Calculated properties

Q: What does LDA give for the (001) surface of RbFeS2 in C2/c (9.5 Å film)?
A: The VBM depth below vacuum is 4.71 eV.

Q: What does r²SCAN give for a sheet of BiGaSnTe in R3m (1 layer) (remark: doubtful)?
A: The VBM depth below vacuum is 4.22 eV.

Task: estimate the HSE06@PBE result for a 2D sheet of Ga$_2$SeS in R3m (thickness of 4 layers) (remark: doubtful).
Answer: VBM depth below vacuum 5.32 eV

Task: estimate the HSEsol result for a neutral Cr-on-Pd antisite in a sheet of CrPd2O6 (27-atom cell) (remark: doubtful).
Answer: VBM depth below vacuum 9.10 eV

Task: estimate the r²SCAN result for the Pb$_5$S$_3$SeTe (1 0 0) surface in Imm2 (4.3 Å thin film).
Answer: VBM depth below vacuum 4.37 eV

Q: What does vdW-DF3-opt1 give for the Pb$_3$Sn$_3$S$_2$Se$_4$ (10$\bar{1}$0) surface in P$\bar{3}$m1 (7.3 Å thin film)?
A: The VBM depth below vacuum is 5.11 eV.

Q: What does r2SCAN+rVV10 give for the CoCrO$_4$ (1 1 0) surface in Cmcm (8.9 Å thin film)?
A: The VBM depth below vacuum is 5.68 eV.

Task: estimate the SCAN+rVV10 result for the SrAu$_2$SiSe$_4$ (1 0 0) surface in I222 (6.6 Å thin film).
Answer: VBM depth below vacuum 5.82 eV

Q: What does LDA give for the AlB$_3$As$_4$ (11$\bar{2}$0) surface in R3m (8.7 Å thin film)?
A: The VBM depth below vacuum is 5.18 eV.

Q: What does r²SCAN give for the HgZnTe$_2$ (1 1 0) surface in I$\bar{4}$2d (8.9 Å thin film)?
A: The VBM depth below vacuum is 5.30 eV.

Q: What does HSE06 give for the (010) surface of CdZn3S3Se in Cm (5.9 Å film)?
A: The VBM depth below vacuum is 6.72 eV.

Q: What does r2SCAN+D3(BJ)-ATM give for the In$_2$B$_2$PAs$_3$ (0 1 0) surface in Cm (3.7 Å thin film)?
A: The VBM depth below vacuum is 5.46 eV.

Task: estimate the HSE06 result for the laurionite-type SrHOI (0 1 0) surface (6.3 Å thin film).
Answer: VBM depth below vacuum 5.92 eV

Task: estimate the MS-PBEl result for the InSb$_2$Se (0 1 0) surface in P$\bar{1}$ (13.9 Å thin film).
Answer: VBM depth below vacuum 4.79 eV

Q: What does r2SCAN+D3(BJ) give for a 2D sheet of Cu$_2$SnBr$_6$ in R$\bar{3}$ (1L)?
A: The VBM depth below vacuum is 5.95 eV.

Q: What does vdW-DF2 give for the (11-20) surface of CuGeAsSe in R3m (3.9 Å film)?
A: The VBM depth below vacuum is 5.26 eV.

Q: What does r²SCAN give for the Ga$_2$AsSb (1 0 0) surface in Pmn2$_1$ (8.3 Å thin film)?
A: The VBM depth below vacuum is 4.98 eV.

Q: What does SG4 give for the (001) surface of Ba2MgO3 in C2/c (12.5 Å film)?
A: The VBM depth below vacuum is 4.02 eV.

Task: estimate the HSE06 result for the (001) surface of CaTiF6 in Fm-3m (12.3 Å film).
Answer: VBM depth below vacuum 10.86 eV

Task: estimate the r²SCAN result for a (11-20) film of KBaBi (about 12 Å thick).
Answer: VBM depth below vacuum 2.49 eV

Q: What does vdW-DF-C09 give for the (100) surface of Ba2CdP2 in Cmc21 (8.9 Å film)?
A: The VBM depth below vacuum is 2.97 eV.

Task: estimate the HISS result for the (100) surface of TlSe-type InGaTe2 in I4/mcm (4.1 Å film).
Answer: VBM depth below vacuum 5.61 eV

Task: estimate the HSE06 result for the CdHg$_2$SeTe$_2$ (1 0 0) surface in Imm2 (9.0 Å thin film).
Answer: VBM depth below vacuum 5.57 eV

In experiments on Rb2Te (phase not stated), the ionisation energy is 3.7 eV (photoemission threshold).
Task: estimate the BEEF-vdW result for the α-Rb$_2$Te (1 1 0) surface in Pnma (9.4 Å thin film).
Answer: VBM depth below vacuum 3.40 eV

Task: estimate the mTASK result for the Cd$_3$Se$_2$Te (0 1 0) surface in Fdd2 (19.8 Å thin film).
Answer: VBM depth below vacuum 5.80 eV

Q: What does LDA give for the (11-20) surface of InGa3N2As2 in R3m (9.1 Å film)?
A: The VBM depth below vacuum is 4.77 eV.

Q: What does HISS+SOC give for the (010) surface of GaAlNSb in Cc (3.7 Å film)?
A: The VBM depth below vacuum is 5.82 eV.

Task: estimate the r2SCAN+SOC result for the (110) surface of SnGe2 in Cmcm (8.2 Å film, hydrogen-capped).
Answer: VBM depth below vacuum 4.70 eV

Task: estimate the HSE06 result for the (010) surface of YSeO3F in P21/m (7.0 Å film).
Answer: VBM depth below vacuum 7.52 eV

Q: What does r²SCAN give for the MgCu$_2$SiS$_4$ (1 0 0) surface in I$\bar{4}$2m (10.8 Å thin film)?
A: The VBM depth below vacuum is 5.76 eV.

Q: What does r²SCAN give for the Mg$_2$AgAlS$_4$ (1 0 0) surface in I$\bar{4}$2m (11.3 Å thin film)?
A: The VBM depth below vacuum is 6.49 eV.

Task: estimate the PBEsol result for a 2D sheet of MgSnAt$_4$.
Answer: VBM depth below vacuum 5.18 eV